{"compound": "monoclinic Ca2P2O7·H2O", "space_group": "P2_1/c", "method": "r²SCAN", "total magnetic moment per atom [μ_B/atom]": 0.00}
{"compound": "Ca5Cu2Ga2As4S2", "space_group": "P63mc", "method": "r2SCAN+rVV10", "minimum site-exchange energy of two unlike atoms [eV]": 1.63}
{"compound": "monoclinic Ni9Co", "space_group": "P2_1", "experiment": "Co0.1Ni0.9 (alloy, fcc, Fm-3m): saturation moment per atom 0.712 μB (298 K)", "method": "r²SCAN", "total magnetic moment per atom [μ_B/atom]": 0.84}
{"compound": "tetragonal Zr2ScBa2N3", "space_group": "P4/nmm", "method": "r²SCAN", "remark": "the magnetic order is undecided", "total magnetic moment per atom [μ_B/atom]": 0.07}
{"compound": "monoclinic Cu6KO8 (001) surface", "space_group": "C2/m", "method": "r2SCAN+U+rVV10", "surface energy [J/m^2]": 0.28}
{"compound": "NbVO5", "space_group": "Pmn21", "method": "r2SCAN+rVV10", "E_f [eV/atom]": -2.68}
{"compound": "SrBiCuS3", "space_group": "Pnma", "method": "r²SCAN", "mean atomic volume [A^3/atom]": 22.8}
{"compound": "Sr5W3O14", "space_group": "Aea2", "method": "r²SCAN", "E_f [eV/atom]": -2.88}
{"compound": "CaAlCrO4", "space_group": "Pnma", "method": "r²SCAN", "total magnetic moment per atom [μ_B/atom]": 0.00}
{"compound": "tetragonal Be4As2O (100) surface", "space_group": "I-42d", "method": "r2SCAN+rVV10", "surface energy [J/m^2]": 0.60}
{"compound": "cubic Ga5Ce3O12", "space_group": "Ia-3d", "method": "r²SCAN", "mean atomic volume [A^3/atom]": 12.5}
{"compound": "tetragonal Sn2LiTe3", "space_group": "P4/mmm", "method": "r2SCAN+rVV10", "total magnetic moment per atom [μ_B/atom]": 0.00}